At the DD-PBE0 on HSE06 geometries level, V(As)-Sn(Ga) in zinc blende GaAs (space group F4̄3m) (charge +1, spin 1/2, about Cs symmetry, nucleus: As with 3 Ga at 2.44 to 2.46 Å and 1 Sn at 2.73 Å, 5.99 Å from the atom with the most spin) (remark: this charge is never the stable one) shows a CQ(⁷⁵As) of 25.4 MHz and a N↑ − N↓ in the atom's Voronoi cell of 0.076 electrons.